First-principles data

Task: estimate the r2SCAN result for AgMgF$_4$ (P2$_1$/c, #14).
Answer: Weiss temperature 0.12 K

Task: estimate the r2SCAN+U result for CsFePO$_4$·6H$_2$O (Imm2, #44).
Answer: Weiss temperature -0.36 K

Q: What does r2SCAN give for Ti$_2$V$_2$Ga (C2/m, #12) (remark: With all its spins parallel, the crystal lies 54 meV per spin above this order in r2SCAN, which is far less than in the model. So its spins don't follow the model, and none of these values can be relied on)?
A: The Weiss temperature is -762 K.

Q: What does r2SCAN+rVV10 give for C$_{26}$H$_{28}$Cl$_2$CuN$_4$O$_8$ (P$\bar{1}$, #2)?
A: The Weiss temperature is -1.3 K.

Q: What does r2SCAN+U give for Li$_3$BiMnO$_6$ (C2, #5)?
A: The Weiss temperature is -44 K.

Q: What does r2SCAN+U give for Ca$_2$Cu(PO$_4$)$_2$ (P$\bar{1}$, #2)?
A: The Weiss temperature is 1.5 K.

Task: estimate the r2SCAN result for Li$_2$MnHf$_2$Se$_6$ (C2/m, #12).
Answer: Weiss temperature -26 K

Q: What does r2SCAN give for Ti$_2$NbIr (P4$_2$/mmc, #131)?
A: The Weiss temperature is 142 K.